First-principles data

Q: What does optB88-vdW give for HfZr$_{2}$BC (space group C2/c)?
A: The average volume per atom is 16.2 Å³/atom.